Compound & System & Theory & Remark & Quadrupole coupling C_Q of ¹⁷O [MHz] \\
\hline
InGaZnO₄ in a low-density amorphous state at 5.53 g/cm³ & O atom (bonded to 2 Ga and 1 Zn at 1.81 to 2.02 Å), undefected host, quenched structure no. 5 & HSE06 on r2SCAN geometries & such values missed their lab check; a learned potential made the glass & 4.64 \\